First-principles data

NH2* → NH* + H* on Hf/N-terminated HfN(100) by harmonic transition-state theory on rev-vdW-DF2 (remark: this method missed its lab check on barriers; the program warned about an electronic state) -> log10 of the forward rate coefficient in s⁻¹ at 200 °C -4.5, log10 of the forward rate coefficient in s⁻¹ at 300 °C -1.3, log10 of the forward rate coefficient in s⁻¹ at 400 °C 0.9, log10 of the reverse reaction rate per site in s⁻¹ at unit coverages and 300 °C 2.2
CH3C(CH2)NH2(ads) on NiSi(111) with Ni/Si termination by optB88-vdW//rev-vdW-DF2 (remark: the same calculation in rev-vdW-DF2 missed its lab check) -> Ead (negative = bound) -2.27 eV, E_f [CH4(g)/NH3(g)/H2(g) reference] 0.94 eV
Mg adatom on a free-standing 1H-WSe2 monolayer with a V_Se2 column vacancy (top and bottom Se of the same column missing), at the first-order saddle point of the penetration path by r2SCAN+rVV10 -> distortion energy of the sheet 4.36 eV
c-indium(III) oxide, In-site P, In(C2) site, q = +2 by DFT-r2SCAN -> interatomic separation r(P-O) for the 2 O atoms closest to P 1.55 Å, radial force constant kr between P and each of its 2 nearest O neighbours 26.4 eV/Å², P–O distance (3rd to 4th nearest O atoms) 1.58 Å, P–O bond-stretching force constant k (3rd–4th closest O atoms) 20.9 eV/Å², distance from P to each of its 5th through 6th closest O neighbors 2.84 Å, P–O stretching force constant for the 5th to 6th nearest O atoms -1.8 eV/Å²
isolated neutral Ar–Bi diatomic system, lowest-energy state found, with respect to the isolated atoms by scalar-relativistic CCSD(T) (remark: not checked against measurements; lacks spin-orbit coupling, which matters here) -> two-body interaction energy at 1.6 Å separation 22.01 eV, two-body interaction energy at 1.8 Å separation 11.07 eV, two-body interaction energy at 2 Å separation 5.861 eV, two-body interaction energy at 2.2 Å separation 3.397 eV, two-body interaction energy at 2.4 Å separation 2.255 eV, two-body interaction energy at 2.6 Å separation 1.357 eV
CHOH* → HCO* + H* on Al/Co-terminated CoAl(110) by rev-vdW-DF2 (remark: this method missed its lab check) -> activation energy (Ea) relative to the adsorbed reactant state 0.61 eV
hydroxylated (-111) surface of monoclinic HfO2 (2.3 terminal OH/nm², 2.3 bridging OH/nm², 2.3 H2O/nm²), surface Hf atom (bonded to 7 O; 2.6 Å below the surface's top heavy atom; one of 9 alike) by HSE06 ΔSCF on r2SCAN+rVV10 geometries (remark: its lab check passed, but had no case like this; less sure for a transition metal in a compound) -> EB(Hf 4f7/2) − EB(substrate Hf 4f7/2) 0.20 eV
adsorbate-free Cu(111), band of the up-and-down vibration of H bonded to three Cu (one mode per cell) at the reacting site after the step EtSH → SEt* + H* (EtSH dissociates at a bond to H), slab model with a cell area of 0.9 nm² by r2SCAN+rVV10 (remark: such values missed their lab check in r2SCAN+rVV10; the product may have lower forms) -> harmonic vibrational frequency 1104 cm-1, ω_harm (D in place of H) 781 cm-1
stack of α-In2Se3 (fourfold side down), α-In2Se3 (fourfold side down) and α-In2Se3 (fourfold side up) (bottom to top) in AbBcA BaAcB AcBbA stacking, site order: bottom to top, uppercase = anion by r2SCAN+rVV10 (remark: not checked against measurements; rough, as the gap is nearly or fully closed) -> interlayer E_bind (per interface) 16.06 meV/Å², potential step (top vacuum minus bottom vacuum) -1066.4 mV, 2D polarization Pz (+z upward, normal to the layers) -9.442 pC/m
amorphous Al2O3 with 7.2 OH per 100 Å² of surface, MoCl5 adsorbed on a full inhibitor layer of aniline (bound by aniline + OH* → C6H6N* + H2O; 4.5 per nm²), less one molecule per cell,, 1.11 nm² periodic slab model by transition-state theory on r2SCAN+rVV10 (remark: not checked against measurements; one patch of a glass that a learned potential made; the adsorbed precursor has a lower state, perhaps behind a barrier; the slab has a lower form; with estimated vibrations) -> Arrhenius E_des for intact molecular desorption at 400 °C 0.60 eV, log10 of the pre-exponential factor for molecular desorption in s⁻¹ at 400 °C 16.5, log10[k_des,mol (s⁻¹)] at 250 °C 10.7, log10[k_des,mol (s⁻¹)] at 400 °C 12.0, log10[k_des,mol (s⁻¹)] at 550 °C 12.8
a-SiCN:H (39 at.% H, Si36N22C28H54), one HF molecule by r2SCAN+rVV10 (remark: not checked against measurements; the glass is a bond-switching model; for the intact gas, which may also react with the glass) -> median lowest-site insertion energy E_ins (5 cells, free-gas reference, negative = bound) -0.80 eV, E_sol + ΔZPE (lowest-energy site, free-gas reference, negative if bound, median of 5 cells) -0.76 eV
otherwise H-covered Si(001)-2×1, band of the antisymmetric Si-H stretch of SiH3 bonded to Ge (2 modes per cell) at the reacting site after the step SiH4(g) → SiH3* + H* (at the two atoms of one dimer (bare Ge and bare Ge)), 2.4 nm² cell by r2SCAN+rVV10 (remark: the product may have lower forms) -> intensity-weighted mean harmonic frequency 2218 cm-1, anharmonic wavenumber ν̃_anh (Morse approximation) 2141 cm-1, ω_harm (D in place of H) 1603 cm-1
Ti substituting for Si at the asymmetric 82° grain boundary (-1 3 -2)/(-1 0 1) in C54 TiSi2, lowest arrangement found, 4.97 antisite atoms per nm², with a the shortest axis and c the longest by PBEsol + Landauer transport (remark: the same calculation in r2SCAN missed its lab check on pure metals' clean boundaries; a lower structure may exist; without spin, though a magnetic state lies lower) -> RA 2.27 fΩ m², ⟨R⟩ for electrons impinging from the (-1 3 -2) grain 58.6 %, ⟨R⟩ for electrons impinging from the (-1 0 1) grain 59.6 %, areal Landauer conductance 0.2605 ×10¹⁵ S/m²
gaseous NiHI(CO)3 by ωB97X-D3(BJ) -> molecular dipole moment 3.63 D
amorphous multicomponent oxide with In, Ga and Zn cations in a mole ratio of 1:3:6, Zn atom (bonded to 4 O; 3.79 Å from the defect) at an O vacancy holding one H (charge -1; as H on metal; the missing O was bonded to 1 In, 1 Ga and 2 Zn; nearest metals Ga at 1.9 Å, Zn at 2.0 Å, Zn at 2.3 Å, In at 2.9 Å and Zn at 3.5 Å) by DFT-r2SCAN (remark: not checked against measurements; a learned potential made the glass; it may ionize in a larger cell; metals trap two of the electrons, and in HSE06 such forms are almost never as stable as charge +1; without the cell's charged background, about 0.2 eV higher per unit of positive charge; with the core hole its sign may differ) -> Zn 1s BE shift (initial state only) vs. mean Zn BE of the defect-free film 0.04 eV, initial-state Zn 1s core-level shift (CLS) from the same atom's binding energy in the pristine structure -0.10 eV
clean ruthenium (0001) surface, reaction [C6H13S]* + HfCp(NMe2)3 → NMe2* + [C6H13S]Hf(C5H5)(NMe2)2 (HfCp(NMe2)3 = (cyclopentadienyl)tris(dimethylamido)hafnium) at a full inhibitor layer of hexanethiol (bound by HexSH → C6H13S* + ½ H2; 5.7 per nm²), A = 1.57 nm², P = 10 Pa by transition-state theory on optB88-vdW//r2SCAN+rVV10 (remark: not checked against measurements; from a constrained structure, not a true saddle; the final products' energy is unknown; with estimated vibrations) -> log10 of the net rate per site in s⁻¹ at 150 °C, ignoring competing reactions -115.4, log10 of the net rate per site in s⁻¹ at 250 °C, ignoring competing reactions -94.7, log10 of the net rate per site in s⁻¹ at 350 °C, ignoring competing reactions -80.6
the reaction CH3N* → CH3* + N* on Mo/N-terminated β-Mo2N(001) by harmonic transition-state theory on RPBE//rev-vdW-DF2 -> log10 of the forward rate coefficient in s⁻¹ at 200 °C 1.6, log10 of the forward rate coefficient in s⁻¹ at 300 °C 3.5, log10 of the forward rate coefficient in s⁻¹ at 400 °C 4.9, log10 of the reverse reaction rate per site in s⁻¹ at unit coverages and 300 °C 1.1
gas-phase reaction SiEtF3 → SiHF3 + C2H4 by CCSD(T)//PBE0-D3(BJ) (remark: not checked against measurements) -> reaction enthalpy ΔHr at T = 298 K 136.6 kJ mol⁻¹
displacement of one H2O from [Ce(HO2)(H2O)6]²⁺(aq) by HO2⁻(aq) to form [Ce(HO2)2(H2O)5]⁺(aq), ligand, in any protonation state: peroxide by PBE0-D3(BJ)/SMD//B3LYP-D4 with 12 explicit outer waters (remark: the same calculation in ωB97M-V/SMD missed its lab check; the method's mean absolute error on like measurements is 2.2 log units) -> decadic logarithm of the complexation constant at 25 °C 4.8
tantalum (Im-3m), randomly located nitrogen interstitial defects (N_i), concentration of 6.0 per 100 host sites by DFT-PBEsol -> root mean square deviation (RMSD) of atomic positions from the lattice sites 0.16 Å, largest principal strain against the perfect crystal at equal volume (in any cell, uncertain by up to 2 points) 0.9 %, mean coordination number (CN) of an interstitial with Ta atoms 6
amorphous SiO2, one NO molecule, at one cell's lowest site, centred 3.19 Å from the nearest atom of the undisturbed glass, closest contact N to O 2.97 Å by PBE0-D3(BJ) on r2SCAN+rVV10 geometries (remark: not checked against measurements; a learned potential made the glass; the search can miss sites where the gas takes an electron or reacts) -> ΔE_sol (free gas → dissolved state, negative if exothermic) -0.29 eV
bare GaN(10-10) surface, Cl atom (bonded to Ga of the surface) of the adsorbed product of the step MoO2Cl2 → MoO2Cl* + Cl*, surface coverage 1.01 nm⁻² by r2SCAN ΔSCF on r2SCAN+rVV10 geometries (remark: its lab check passed, but had no case like this; the product may have lower forms) -> chlorine 2p3/2 ionisation energy referred to the adsorbate-free surface's vacuum level after calibration against a single measured line 203.08 eV
a 6-atom Cu cluster on bare AlN(10-10), lowest heaped or upright form by r2SCAN+rVV10 -> r_min(Cu-Cu) within the cluster 2.31 Å, min. distance to a surface nitrogen atom 1.92 Å, overall charge state of the cluster from Bader charge analysis -0.30 e, net Hirshfeld spin moment of the cluster 0.0 μ_B, energy to detach the cluster from the support with its shape held frozen (positive if bound) 8.75 eV
gas-phase reaction WOBr3 → WOBr2 + Br by a collision-limit estimate on CCSD(T)//PBE0-D3(BJ) with Lindemann falloff (remark: not checked against measurements; a ground state's spin is unsure) -> common logarithm of an upper bound to k in s⁻¹ at 300 °C, N2 bath gas at 100 Pa -11.7
tungsten disilicide (I4/mmm), Si-site Pt by optB86b-vdW on r2SCAN geometries (remark: not checked against measurements; may not be converged with the cell's size) -> heat of solution of platinum (references: bulk Pt and bulk Si) 1.75 eV
Cl_O defect in a-Ga-Zn-O (Ga/Zn = 2/1), O site originally coordinated by two Ga at 1.85 and 2.03 Å and two Zn at 2.12 and 2.15 Å by DFT-HSE06 (remark: a learned potential made the glass; not checked against measurements; one site in one model) -> (-/+) thermodynamic transition level below the conduction band edge -0.38 eV
gaseous Si(NiPr2)⁻, triplet, anion of: (diisopropylamido)silicon by B2GP-PLYP-D3(BJ)//ωB97X-D3(BJ) (remark: the singlet is spin-contaminated, so the true gap may differ much; a ground state's spin is unsure; more diffuse functions might bind the anion more) -> relative electronic energy of the singlet (triplet = 0) 0.06 eV
Cr(CO)6 adsorbate on the clean (111) surface of iridium, coverage 0.98 per nm², reacted: split into CrC4O4 (on Ir) and 2 × CO (on Ir), 2 Cr-C bonds opened by r2SCAN+rVV10 (remark: this method missed its lab check; other products may be lower) -> adsorption energy of the reacted state relative to the gas-phase molecule (negative if exothermic) -4.53 eV
MoF4⁺ + OH⁻ channel in the electron-impact ion-pair dissociation of gas-phase MoF4(OH) by r2SCAN-D4//ωB97X-D3(BJ) (remark: not checked against measurements) -> thermochemical onset at 0 K 11.17 eV
gas-phase dissociative ionization e⁻ + ZrEtCl2 → ZrCl2 + C2H5⁺ + 2 e⁻ by CCSD(T)//ωB97X-D3(BJ) (remark: not checked against measurements) -> thermochemical onset at 0 K 11.12 eV
rutile SnO2(110), hydroxylated with 4.7 terminal OH/nm² and 4.7 bridging OH/nm², reaction O-H* + (O)2Sn(NMe2)2* → (O)3Sn(NMe2)* + HNMe2 (later ligand exchange; following O-H* + Sn(NMe2)4 → O-Sn(NMe2)3* + HNMe2 and then O-H* + O-Sn(NMe2)3* → (O)2Sn(NMe2)2* + HNMe2; the grafted Sn is bonded to two O of the surface), 1.29 nm² simulation cell by r2SCAN+rVV10 (remark: sensitive to the slab's thickness; the proton has already passed before the step; the starting fragment isn't quite the equation's) -> zero-point vibrational contribution to the energy of reaction to the separated products -0.10 eV
an O vacancy with added N near the interface of amorphous HfO2 on amorphous InGa3Zn2O8, 0.2 Å into the amorphous HfO2 from interface 1 by TASK (remark: one site in one model; a metastable level in HSE06; includes a wider rearrangement of the stack; the same calculation in HSE06 missed its lab check) -> (0/-1) charge transition level above the VBM of amorphous InGa3Zn2O8 1.41 eV